Simulation summary

formula  space group  functional  volume per atom [Å^3/atom]
Al2 Pt8 Zn1  #12  r2SCAN  14.8
Cr1 O24 P6 Ti5  #1  r2SCAN+U  12.2
MoMn4Zn  F-43m  r2SCAN  12.9
Al1 O6 Pd1 Sr2  #87  r2SCAN  11.5
Br1 Ca1 Cl2 Rb1  #99  r2SCAN+rVV10  32.3
Ba3 In2  #15  r2SCAN  42.1
Ac2 Mg1 S6 Sn1  #14  r2SCAN  24.0
Sc5PtGa4  P4/mmm  r2SCAN  18.4
Ga1 Mn1 Zn1  #63  r2SCAN  14.5
N1 Sc2 Zn1 Zr1  #123  r2SCAN  17.0
Ba2Sr3As4  P21/c  r2SCAN+rVV10  31.2
Hf3Ni4Sb4  I-42m  r2SCAN  19.8